Relaxed structures from a DFT study of interstitial O at the coincidence interface of C54 TiSi2(001) with N-terminated TiN(111)

They can include metastable forms and reference structures, such as a clean host or a free molecule. Learned potentials proposed many of the starting structures, and made any amorphous part.

A slab (N76OSi80Ti97), relaxed in r2SCAN with the first 59 atoms held:
254
Lattice="11.873 4.1324 0 2.3153 12.3972 0 0 0 33.91" pbc="T T F"
Ti 6.746 12.921 12.448
Ti 1.578 0.713 12.522
Ti 6.043 2.951 12.542
Ti 7.681 5.336 12.515
Ti 4.798 5.538 12.549
Ti 12.162 7.48 12.549
Ti 9.275 7.725 12.517
Ti 6.421 7.929 12.505
Ti 3.5 8.15 12.505
Ti 7.993 10.312 12.549
Ti 5.175 10.5 12.481
Ti 3.167 3.127 12.57
Ti 10.599 5.1 12.567
Ti 1.856 5.755 12.616
Ti 10.864 10.109 12.579
Ti 2.295 10.737 12.608
Ti 12.488 12.507 12.615
Ti 9.603 12.75 12.583
Ti 11.27 15.127 12.567
N 4.554 2.164 13.589
N 1.678 2.338 13.645
N 10.671 6.753 13.614
N 7.794 7.007 13.595
N 2.052 7.411 13.627
N 6.182 4.607 13.705
N 6.521 9.55 13.667
N 10.901 11.841 13.749
N 5.36 12.186 13.702
N 9.073 4.479 13.825
N 9.327 9.389 13.814
N 3.772 9.729 13.78
N 8.017 12.063 13.768
N 2.46 12.357 13.805
N 9.78 14.42 13.758
N 12.162 9.112 13.855
N 12.675 14.261 13.866
N 3.288 4.793 14.218
N 4.884 7.175 14.187
Si 6.691 12.444 15.05
Si 4.202 8.616 15.145
Ti 4.228 11.303 15.128
Ti 9.151 11.1 15.164
Ti 4.386 2.995 15.349
Si 9.044 5.598 15.298
Si 4.327 5.831 15.348
Ti 6.818 7.095 15.321
Ti 11.35 15.359 15.311
Si 1.913 1.937 15.376
Si 6.701 4.378 15.406
Ti 11.506 7.205 15.37
Si 9.211 8.439 15.38
Si 6.61 9.917 15.395
Si 11.436 12.152 15.444
Si 13.279 13.705 15.445
Si 9.079 14.273 15.39
Si 11.72 4.642 15.452
Ti 1.909 7.104 15.523
Si 11.635 9.757 15.483
Si 2.072 4.324 15.581
O 10.087 14.469 5.116
N 9.594 14.297 6.195
N 0.051 0.022 6.521
N 4.593 2.207 6.54
N 1.682 2.422 6.519
N 9.03 4.354 6.549
N 6.206 4.572 6.542
N 3.298 4.811 6.531
N 10.675 6.77 6.517
N 7.795 6.984 6.508
N 4.906 7.2 6.511
N 2.025 7.42 6.538
N 12.289 9.169 6.531
N 9.415 9.389 6.519
N 6.53 9.602 6.502
N 3.636 9.811 6.51
N 8.165 12.018 6.537
N 5.264 12.213 6.494
N 11.033 11.805 6.557
N 12.61 14.148 6.564
Ti 3.07 1.478 7.333
Ti 12.057 5.823 7.349
Ti 9.177 6.054 7.345
Ti 6.287 6.274 7.338
Ti 7.909 8.659 7.332
Ti 5.027 8.874 7.33
Ti 6.646 11.275 7.322
Ti 3.763 11.482 7.328
Ti 4.67 3.87 7.367
Ti 1.795 4.083 7.36
Ti 3.407 6.477 7.361
Ti 10.789 8.435 7.353
Ti 2.157 9.082 7.372
Ti 12.408 10.818 7.381
Ti 9.521 11.047 7.362
Ti 8.277 13.669 7.445
Ti 12.75 15.826 7.373
Ti 7.561 3.734 7.468
Ti 11.206 13.387 7.484
N 1.563 0.753 8.867
N 6.077 2.919 8.873
N 3.177 3.155 8.877
N 10.563 5.097 8.884
N 7.682 5.297 8.858
N 4.787 5.535 8.891
N 1.901 5.758 8.896
N 12.169 7.501 8.878
N 9.288 7.704 8.87
N 6.402 7.913 8.856
N 3.514 8.142 8.875
N 10.902 10.106 8.908
N 8.033 10.321 8.864
N 5.14 10.541 8.85
N 2.257 10.752 8.887
N 12.499 12.503 8.889
N 9.649 12.728 8.888
N 6.756 12.937 8.862
N 11.259 15.1 8.894
Ti 4.562 2.239 10.036
Ti 1.673 2.427 10.043
Ti 10.678 6.76 10.038
Ti 7.777 6.957 10.022
Ti 4.893 7.193 10.023
Ti 9.405 9.371 10.03
Ti 6.518 9.586 10.016
Ti 3.639 9.804 10.037
Ti 8.152 11.982 10.025
Ti 5.255 12.202 9.982
Ti 9.077 4.362 10.053
Ti 6.165 4.592 10.085
Ti 3.291 4.819 10.068
Ti 2.014 7.407 10.093
Ti 12.287 9.163 10.066
Ti 11.015 11.768 10.107
Ti 2.384 12.41 10.058
Ti 12.647 14.167 10.082
Ti 9.766 14.392 10.068
N 6.644 11.249 11.228
N 3.059 1.487 11.259
N 7.571 3.654 11.306
N 4.661 3.886 11.316
N 1.792 4.091 11.319
N 12.068 5.814 11.289
N 9.187 6.042 11.295
N 6.27 6.254 11.293
N 3.391 6.47 11.322
N 10.784 8.448 11.296
N 7.892 8.645 11.263
N 5.026 8.847 11.253
N 2.135 9.082 11.327
N 9.498 11.053 11.328
N 3.774 11.461 11.293
N 11.132 13.449 11.337
N 8.257 13.669 11.27
N 12.778 15.822 11.335
N 12.389 10.828 11.355
Ti 3.096 9.142 17.375
Ti 7.9 9.152 17.428
Si 3.058 11.848 17.445
Si 7.864 11.905 17.403
Ti 5.545 13.338 17.39
Ti 10.285 5.034 17.461
Ti 5.527 5.076 17.514
Si 3.236 6.417 17.536
Si 5.499 7.81 17.504
Si 10.285 10.534 17.512
Si 5.513 10.643 17.458
Ti 10.244 13.299 17.457
Si 12.647 14.771 17.521
Si 5.585 2.343 17.597
Si 0.862 2.352 17.589
Si 3.189 3.648 17.584
Si 7.851 3.644 17.567
Si 7.985 6.449 17.563
Si 10.255 7.731 17.559
Ti 12.715 9.176 17.662
Si 12.586 11.851 17.696
Si 7.965 10.561 19.541
Ti 0.792 0.863 19.603
Si 3.187 7.775 19.623
Si 7.88 7.785 19.637
Ti 5.539 9.217 19.632
Ti 10.324 9.165 19.633
Si 3.194 10.55 19.582
Si 5.465 11.928 19.56
Si 10.265 11.897 19.645
Si 3.21 2.284 19.718
Si 0.83 3.573 19.729
Si 5.449 3.635 19.729
Si 10.185 3.673 19.655
Ti 3.187 5.047 19.662
Ti 7.881 5.057 19.726
Si 10.333 6.421 19.652
Si 5.539 6.513 19.693
Ti 7.85 13.281 19.65
Ti 12.621 13.356 19.673
Si 10.228 14.717 19.696
Si 12.759 10.596 19.779
Si 2.143 8.649 21.627
Si 11.392 5.483 21.708
Si 11.559 8.603 21.697
Si 9.123 9.83 21.742
Ti 6.794 11.222 21.653
Si 4.277 12.537 21.677
Ti 13.774 15.337 21.741
Si 2.018 5.437 21.842
Si 6.638 5.844 21.84
Ti 9.11 7.097 21.792
Si 6.809 8.581 21.789
Si 4.355 9.985 21.811
Si 9.095 12.601 21.772
Si 6.516 13.739 21.82
Ti 6.661 3.017 21.923
Si 9.09 4.398 21.88
Si 4.357 4.588 21.903
Ti 11.499 11.25 21.886
Si 11.389 14.007 21.851
Ti 1.941 2.843 21.997
Ti 4.329 7.231 21.994
Si 11.292 7.05 23.479
Si 1.827 7.168 23.453
Si 4.274 2.855 23.565
Si 6.794 4.723 23.901
Si 9.179 8.556 23.882
Si 11.744 9.712 23.942
Si 1.978 9.761 23.852
Si 7.122 9.982 23.891
Ti 9.419 11.18 23.905
Ti 5.248 12.079 23.931
Si 9.199 13.746 23.861
Si 9.034 5.724 24.033
Ti 6.798 7.334 24.028
Ti 11.312 15.392 24.041
Si 4.882 9.217 24.061
Si 11.572 12.787 24.078
Si 13.84 16.31 24.083
Ti 2.847 4.916 24.253
Si 1.555 2.698 24.665
Ti 3.234 7.842 25.392
Si 7.491 12.856 25.437
Ti 5.936 3.074 25.486
Si 5.066 5.684 25.455
Si 3.572 10.439 25.635
Si 1.103 0.509 25.818
Ti 11.04 8.155 25.788
Ti 10.347 4.891 26.135
Si 8.29 8.26 26.093
Ti 10.133 13.076 26.134
Ti 12.858 14.38 26.111
Ti 7.61 5.579 26.159
Si 10.784 10.553 26.344
Si 8.423 10.788 26.362
Si 12.648 11.97 26.427
Si 8.355 3.185 26.648
Si 9.56 6.862 27.413

A slab (N76OSi80Ti97), relaxed in r2SCAN with the first 59 atoms held:
254
Lattice="11.873 4.1324 0 2.3153 12.3972 0 0 0 33.91" pbc="T T F"
Ti 6.746 12.921 12.448
Ti 1.578 0.713 12.522
Ti 6.043 2.951 12.542
Ti 7.681 5.336 12.515
Ti 4.798 5.538 12.549
Ti 12.162 7.48 12.549
Ti 9.275 7.725 12.517
Ti 6.421 7.929 12.505
Ti 3.5 8.15 12.505
Ti 7.993 10.312 12.549
Ti 5.175 10.5 12.481
Ti 3.167 3.127 12.57
Ti 10.599 5.1 12.567
Ti 1.856 5.755 12.616
Ti 10.864 10.109 12.579
Ti 2.295 10.737 12.608
Ti 12.488 12.507 12.615
Ti 9.603 12.75 12.583
Ti 11.27 15.127 12.567
N 4.554 2.164 13.589
N 1.678 2.338 13.645
N 10.671 6.753 13.614
N 7.794 7.007 13.595
N 2.052 7.411 13.627
N 6.182 4.607 13.705
N 6.521 9.55 13.667
N 10.901 11.841 13.749
N 5.36 12.186 13.702
N 9.073 4.479 13.825
N 9.327 9.389 13.814
N 3.772 9.729 13.78
N 8.017 12.063 13.768
N 2.46 12.357 13.805
N 9.78 14.42 13.758
N 12.162 9.112 13.855
N 12.675 14.261 13.866
N 3.288 4.793 14.218
N 4.884 7.175 14.187
Si 6.691 12.444 15.05
Si 4.202 8.616 15.145
Ti 4.228 11.303 15.128
Ti 9.151 11.1 15.164
Ti 4.386 2.995 15.349
Si 9.044 5.598 15.298
Si 4.327 5.831 15.348
Ti 6.818 7.095 15.321
Ti 11.35 15.359 15.311
Si 1.913 1.937 15.376
Si 6.701 4.378 15.406
Ti 11.506 7.205 15.37
Si 9.211 8.439 15.38
Si 6.61 9.917 15.395
Si 11.436 12.152 15.444
Si 13.279 13.705 15.445
Si 9.079 14.273 15.39
Si 11.72 4.642 15.452
Ti 1.909 7.104 15.523
Si 11.635 9.757 15.483
Si 2.072 4.324 15.581
N 0.057 0.026 6.519
N 4.558 2.206 6.512
N 1.672 2.425 6.519
N 9.057 4.37 6.523
N 6.173 4.591 6.523
N 3.288 4.813 6.53
N 10.67 6.77 6.522
N 7.788 6.981 6.512
N 4.9 7.196 6.518
N 2.019 7.417 6.542
N 12.283 9.168 6.538
N 9.408 9.379 6.518
N 6.522 9.592 6.503
N 3.632 9.807 6.517
N 11.026 11.769 6.539
N 8.145 11.99 6.509
N 5.254 12.208 6.5
N 12.634 14.158 6.536
N 9.763 14.379 6.526
Ti 3.053 1.476 7.33
Ti 12.047 5.822 7.349
Ti 9.166 6.039 7.343
Ti 6.284 6.261 7.342
Ti 7.902 8.651 7.332
Ti 5.017 8.867 7.332
Ti 9.516 11.044 7.348
Ti 6.636 11.263 7.317
Ti 3.754 11.476 7.332
Ti 8.251 13.658 7.337
Ti 7.55 3.651 7.351
Ti 4.666 3.869 7.351
Ti 1.787 4.086 7.361
Ti 3.4 6.478 7.363
Ti 10.783 8.431 7.354
Ti 2.137 9.083 7.37
Ti 12.395 10.827 7.383
Ti 11.133 13.433 7.368
Ti 12.748 15.825 7.355
N 1.56 0.751 8.874
N 6.064 2.924 8.876
N 3.172 3.152 8.881
N 10.56 5.099 8.886
N 7.687 5.311 8.879
N 4.786 5.532 8.894
N 1.904 5.752 8.906
N 12.167 7.501 8.886
N 9.288 7.712 8.881
N 6.401 7.917 8.867
N 3.519 8.138 8.885
N 10.9 10.106 8.91
N 8.028 10.32 8.867
N 5.136 10.54 8.858
N 2.256 10.748 8.889
N 12.513 12.495 8.912
N 9.646 12.714 8.891
N 6.759 12.938 8.865
N 11.266 15.103 8.9
Ti 4.561 2.233 10.019
Ti 1.671 2.424 10.042
Ti 9.066 4.371 10.035
Ti 10.676 6.762 10.038
Ti 7.778 6.968 10.023
Ti 4.897 7.191 10.023
Ti 9.405 9.376 10.03
Ti 6.518 9.589 10.017
Ti 3.638 9.8 10.036
Ti 8.146 11.987 10.008
Ti 5.25 12.2 9.985
Ti 9.764 14.391 10.037
Ti 6.174 4.596 10.07
Ti 3.294 4.815 10.069
Ti 2.022 7.401 10.095
Ti 12.288 9.165 10.065
Ti 11.026 11.773 10.091
Ti 2.378 12.409 10.06
Ti 12.65 14.152 10.068
N 6.644 11.252 11.228
N 3.058 1.486 11.259
N 7.57 3.651 11.299
N 4.665 3.881 11.309
N 1.793 4.089 11.32
N 12.067 5.813 11.29
N 9.186 6.041 11.294
N 6.273 6.252 11.291
N 3.397 6.466 11.327
N 10.784 8.451 11.299
N 7.893 8.651 11.267
N 5.026 8.847 11.256
N 2.135 9.08 11.327
N 9.499 11.059 11.322
N 3.772 11.46 11.294
N 11.13 13.45 11.332
N 8.259 13.67 11.264
N 12.772 15.82 11.328
N 12.388 10.828 11.353
Ti 3.099 9.152 17.37
Ti 7.9 9.161 17.44
Si 7.861 11.898 17.416
Ti 5.543 13.332 17.415
Ti 10.282 5.034 17.453
Ti 5.526 5.075 17.504
Si 3.233 6.421 17.529
Si 5.504 7.817 17.484
Si 10.285 10.535 17.524
Si 5.527 10.67 17.478
Si 3.071 11.871 17.455
Ti 10.24 13.291 17.457
Si 12.652 14.771 17.515
Si 0.863 2.333 17.61
Si 5.581 2.332 17.585
Si 3.187 3.636 17.586
Si 7.852 3.639 17.557
Si 7.986 6.452 17.551
Si 10.262 7.739 17.56
Ti 12.714 9.17 17.661
Si 12.581 11.846 17.692
Si 10.185 3.672 19.639
Ti 3.186 5.057 19.641
Si 10.34 6.417 19.634
Si 3.176 7.786 19.608
Si 7.883 7.785 19.626
Ti 5.531 9.206 19.608
Ti 10.311 9.166 19.646
Si 3.195 10.563 19.563
Si 7.93 10.578 19.598
Si 5.447 11.926 19.648
Ti 7.867 13.282 19.645
Ti 0.833 0.857 19.662
Si 3.208 2.28 19.738
Si 0.835 3.576 19.738
Si 5.47 3.637 19.696
Ti 7.89 5.054 19.706
Si 5.546 6.517 19.66
Si 10.243 11.894 19.657
Ti 12.617 13.348 19.669
Si 10.242 14.709 19.685
Si 12.749 10.596 19.776
Si 2.13 8.63 21.635
Si 11.383 5.49 21.683
Si 11.573 8.625 21.704
Si 4.313 9.989 21.738
Ti 13.757 15.335 21.709
Si 4.373 4.606 21.814
Si 2.01 5.441 21.826
Si 6.63 5.805 21.819
Ti 9.102 7.086 21.764
Si 6.787 8.556 21.759
Si 9.095 9.83 21.752
Ti 6.729 11.227 21.792
Si 9.053 12.58 21.803
Si 6.567 13.773 21.783
Si 11.388 13.991 21.845
Ti 6.693 3.002 21.899
Si 9.09 4.385 21.863
Ti 4.322 7.199 21.945
Ti 11.482 11.238 21.892
Ti 1.922 2.852 22.002
Si 4.297 12.507 21.968
Si 11.234 7.069 23.422
Si 4.484 2.99 23.458
Si 1.802 7.132 23.465
Si 4.928 9.059 23.84
Si 1.971 9.844 23.828
Si 6.88 4.675 23.883
Si 9.16 8.52 23.863
Si 7.153 9.87 23.925
Ti 9.393 11.158 23.944
Si 9.263 13.732 23.876
Si 11.528 4.039 23.983
Si 9.086 5.733 24.015
Ti 6.797 7.272 23.994
Si 11.7 9.69 23.993
Ti 11.374 15.387 24.039
Si 11.61 12.761 24.053
Ti 5.444 13.36 24.229
Ti 2.823 4.836 24.255
Si 1.414 2.757 24.906
Ti 3.312 7.699 25.344
Si 5.099 5.583 25.424
Ti 6.022 3.02 25.501
Si 3.707 10.143 25.557
Si 7.702 12.864 25.63
Ti 10.837 8.115 25.898
Si 3.466 12.43 25.858
Ti 10.53 5.134 26.103
Ti 7.65 5.572 26.129
O 12.089 6.677 26.131
Si 8.166 8.239 26.063
Ti 10.279 13.136 26.159
Ti 13.053 14.523 26.155
Si 10.894 10.587 26.368
Si 8.524 10.738 26.441
Si 12.749 12.04 26.373
Si 8.498 3.231 26.64
Si 9.284 6.912 27.571

A slab (N76OSi80Ti97), relaxed in r2SCAN with the first 59 atoms held:
254
Lattice="11.873 4.1324 0 2.3153 12.3972 0 0 0 33.91" pbc="T T F"
Ti 6.746 12.921 12.448
Ti 1.578 0.713 12.522
Ti 6.043 2.951 12.542
Ti 7.681 5.336 12.515
Ti 4.798 5.538 12.549
Ti 12.162 7.48 12.549
Ti 9.275 7.725 12.517
Ti 6.421 7.929 12.505
Ti 3.5 8.15 12.505
Ti 7.993 10.312 12.549
Ti 5.175 10.5 12.481
Ti 3.167 3.127 12.57
Ti 10.599 5.1 12.567
Ti 1.856 5.755 12.616
Ti 10.864 10.109 12.579
Ti 2.295 10.737 12.608
Ti 12.488 12.507 12.615
Ti 9.603 12.75 12.583
Ti 11.27 15.127 12.567
N 4.554 2.164 13.589
N 1.678 2.338 13.645
N 10.671 6.753 13.614
N 7.794 7.007 13.595
N 2.052 7.411 13.627
N 6.182 4.607 13.705
N 6.521 9.55 13.667
N 10.901 11.841 13.749
N 5.36 12.186 13.702
N 9.073 4.479 13.825
N 9.327 9.389 13.814
N 3.772 9.729 13.78
N 8.017 12.063 13.768
N 2.46 12.357 13.805
N 9.78 14.42 13.758
N 12.162 9.112 13.855
N 12.675 14.261 13.866
N 3.288 4.793 14.218
N 4.884 7.175 14.187
Si 6.691 12.444 15.05
Si 4.202 8.616 15.145
Ti 4.228 11.303 15.128
Ti 9.151 11.1 15.164
Ti 4.386 2.995 15.349
Si 9.044 5.598 15.298
Si 4.327 5.831 15.348
Ti 6.818 7.095 15.321
Ti 11.35 15.359 15.311
Si 1.913 1.937 15.376
Si 6.701 4.378 15.406
Ti 11.506 7.205 15.37
Si 9.211 8.439 15.38
Si 6.61 9.917 15.395
Si 11.436 12.152 15.444
Si 13.279 13.705 15.445
Si 9.079 14.273 15.39
Si 11.72 4.642 15.452
Ti 1.909 7.104 15.523
Si 11.635 9.757 15.483
Si 2.072 4.324 15.581
N 0.057 0.026 6.519
N 4.558 2.206 6.512
N 1.672 2.425 6.52
N 9.057 4.371 6.523
N 6.173 4.591 6.523
N 3.288 4.813 6.53
N 10.67 6.77 6.522
N 7.788 6.982 6.512
N 4.9 7.196 6.518
N 2.019 7.418 6.543
N 12.283 9.168 6.538
N 9.408 9.379 6.518
N 6.522 9.592 6.503
N 3.632 9.807 6.517
N 11.026 11.77 6.539
N 8.145 11.99 6.509
N 5.254 12.208 6.5
N 12.634 14.158 6.536
N 9.763 14.379 6.526
Ti 3.053 1.477 7.331
Ti 12.047 5.822 7.349
Ti 9.166 6.039 7.343
Ti 6.284 6.261 7.342
Ti 7.902 8.651 7.332
Ti 5.017 8.867 7.333
Ti 9.516 11.044 7.347
Ti 6.636 11.263 7.317
Ti 3.754 11.476 7.332
Ti 8.251 13.659 7.337
Ti 7.55 3.651 7.351
Ti 4.666 3.87 7.351
Ti 1.787 4.086 7.361
Ti 3.4 6.478 7.363
Ti 10.783 8.431 7.354
Ti 2.137 9.083 7.37
Ti 12.395 10.827 7.383
Ti 11.133 13.433 7.368
Ti 12.748 15.825 7.355
N 1.559 0.751 8.874
N 6.064 2.924 8.876
N 3.171 3.153 8.88
N 10.56 5.099 8.886
N 7.687 5.312 8.879
N 4.786 5.532 8.894
N 1.904 5.752 8.906
N 12.167 7.501 8.886
N 9.288 7.712 8.881
N 6.401 7.917 8.867
N 3.519 8.138 8.886
N 10.9 10.106 8.91
N 8.028 10.321 8.867
N 5.136 10.54 8.857
N 2.256 10.748 8.89
N 12.513 12.495 8.912
N 9.646 12.714 8.891
N 6.759 12.938 8.865
N 11.265 15.103 8.9
Ti 4.561 2.233 10.019
Ti 1.671 2.425 10.042
Ti 9.066 4.372 10.035
Ti 10.676 6.762 10.038
Ti 7.778 6.968 10.023
Ti 4.897 7.191 10.023
Ti 9.405 9.376 10.03
Ti 6.518 9.588 10.017
Ti 3.638 9.8 10.036
Ti 8.146 11.987 10.008
Ti 5.249 12.2 9.985
Ti 9.764 14.391 10.037
Ti 6.174 4.596 10.07
Ti 3.294 4.816 10.069
Ti 2.022 7.401 10.095
Ti 12.288 9.165 10.065
Ti 11.026 11.773 10.091
Ti 2.378 12.409 10.059
Ti 12.65 14.152 10.068
N 6.644 11.252 11.228
N 3.058 1.486 11.259
N 7.57 3.651 11.299
N 4.665 3.881 11.309
N 1.793 4.089 11.32
N 12.067 5.813 11.29
N 9.186 6.041 11.294
N 6.273 6.253 11.291
N 3.397 6.466 11.327
N 10.784 8.451 11.298
N 7.893 8.651 11.267
N 5.026 8.847 11.255
N 2.135 9.081 11.328
N 9.498 11.059 11.322
N 3.772 11.46 11.295
N 11.13 13.45 11.332
N 8.259 13.67 11.264
N 12.772 15.82 11.328
N 12.389 10.828 11.353
Ti 7.9 9.149 17.437
Ti 3.099 9.153 17.4
Si 7.86 11.886 17.389
Ti 5.544 13.331 17.377
Ti 10.244 13.297 17.447
Ti 10.286 5.027 17.471
Ti 5.533 5.081 17.503
Si 3.24 6.446 17.538
Si 5.505 7.815 17.524
Si 10.287 10.528 17.506
Si 5.508 10.626 17.468
Si 3.052 11.843 17.471
Si 12.656 14.76 17.54
Si 0.859 2.335 17.598
Si 5.586 2.345 17.562
Si 7.86 3.648 17.566
Si 3.197 3.658 17.562
Si 7.986 6.447 17.568
Si 10.259 7.751 17.551
Ti 12.716 9.173 17.651
Si 12.584 11.86 17.696
Si 5.469 11.902 19.547
Ti 0.815 0.859 19.641
Ti 3.2 5.052 19.624
Si 10.3 6.458 19.617
Ti 10.316 9.173 19.646
Si 7.942 10.572 19.566
Si 10.241 11.893 19.611
Ti 7.872 13.277 19.585
Si 3.198 2.313 19.657
Si 0.814 3.57 19.726
Si 5.482 3.634 19.686
Si 10.235 3.657 19.705
Ti 7.901 5.049 19.727
Si 5.548 6.493 19.687
Si 3.134 7.796 19.67
Si 7.882 7.775 19.657
Ti 5.517 9.207 19.668
Si 3.188 10.572 19.684
Ti 12.613 13.344 19.705
Si 10.266 14.714 19.681
Si 12.76 10.584 19.757
Si 11.343 5.635 21.647
Si 6.561 13.805 21.642
Si 11.601 8.649 21.713
Ti 6.718 11.209 21.698
Si 9.029 12.572 21.746
Si 4.425 4.514 21.806
Si 2.087 5.426 21.806
Si 6.777 8.516 21.799
Si 2.105 8.724 21.751
Si 9.067 9.822 21.752
Ti 11.466 11.295 21.82
Si 4.408 12.555 21.754
Ti 6.679 3.004 21.883
Si 9.114 4.37 21.881
Si 6.663 5.829 21.851
Ti 9.147 7.094 21.852
Ti 4.316 7.172 21.937
Si 4.331 9.88 21.925
Si 11.394 14.011 21.863
Ti 13.81 15.444 21.918
Ti 1.957 2.894 21.992
Si 1.902 7.092 23.422
Si 0.732 0.949 23.61
Si 4.253 2.648 23.572
Si 11.16 7.298 23.617
Si 8.954 13.732 23.81
Si 6.782 4.694 23.918
Si 9.04 8.617 23.948
Si 6.874 9.864 23.892
Si 11.598 9.992 23.879
Ti 9.22 11.147 23.908
Si 9.162 5.595 24.023
Si 11.3 12.717 24.038
Si 13.463 14.094 23.978
Ti 3.333 4.92 24.107
Ti 6.81 7.226 24.077
Si 4.687 8.83 24.14
Ti 4.762 11.456 24.079
Ti 11.113 15.346 24.065
Si 1.433 3.3 24.782
Ti 5.835 3.027 25.525
Ti 11.1 3.874 25.467
Ti 3.069 7.426 25.603
Si 6.276 13.516 25.632
Si 5.321 5.577 25.687
Si 3.244 10.017 25.736
Si 7.26 11.385 25.696
Ti 10.93 8.698 25.768
Si 1.516 1.12 25.87
Ti 9.625 12.922 26.035
Si 8.538 7.714 26.099
Ti 7.894 5.198 26.172
Si 10.365 6.222 26.233
Si 11.512 11.115 26.234
Ti 12.606 13.461 26.203
O 13.201 11.587 26.543
Si 9.138 10.354 26.643
Si 10.685 15.19 26.659
